cubic Ir3Ba2O9 in I23, single copper impurity atom by r²SCAN (remark: it replaces Ir) => heat of solution at saturation 1.11 eV, change of volume -1.5 Å³ per solute atom, solute moment 0.6 μB
SrRh2Ga2 in Fddd, dilute Y solute by r²SCAN (remark: it replaces Sr) => heat of solution at saturation 0.68 eV, change of volume -6.1 Å³ per solute atom
rhombohedral Rh3ScSi7 in R-3c, single vanadium impurity atom by r²SCAN (remark: it replaces Sc) => heat of solution at saturation 1.43 eV, change of volume -2.6 Å³ per solute atom, solute moment 2.6 μB
B20 CoSi, single aluminum impurity atom by r²SCAN (remark: it replaces Si) => heat of solution at saturation 0.20 eV, change of volume 2.3 Å³ per solute atom
orthorhombic Ti3SiN in Cmcm, dilute O at the N position by r²SCAN => heat of solution at saturation -0.05 eV, change of volume -0.7 Å³ per solute atom
monoclinic PtNiSi2 in P2_1/m, single gallium impurity atom by r²SCAN (remark: it replaces Si) => heat of solution at saturation 0.13 eV, change of volume 1.4 Å³ per solute atom
B2 RuSi, single calcium impurity atom by r²SCAN (remark: it replaces Si) => heat of solution at saturation 1.25 eV, change of volume 7.9 Å³ per solute atom
hexagonal MoN in P6_3/mmc, dilute Ba at the Mo position by r²SCAN => heat of solution at saturation 5.82 eV, change of volume 16.6 Å³ per solute atom
hexagonal GaRhTh in P-62m, single silicon impurity atom by r²SCAN (remark: it replaces Ga) => heat of solution at saturation 0.17 eV, change of volume -2.3 Å³ per solute atom
zinc-blende HgSe in F-43m, dilute Fe solute by r2SCAN+rVV10 (remark: it replaces Hg) => heat of solution at saturation 0.39 eV, change of volume -14.0 Å³ per solute atom, solute moment 3.4 μB
Y2C electride in R-3m, dilute N solute on C's site by r2SCAN+rVV10 => heat of solution at saturation 0.14 eV, change of volume -5.9 Å³ per solute atom
orthorhombic MnScSi2 in Pbam, single tellurium impurity atom by r²SCAN (remark: it replaces Si) => heat of solution at saturation 1.84 eV, change of volume 10.2 Å³ per solute atom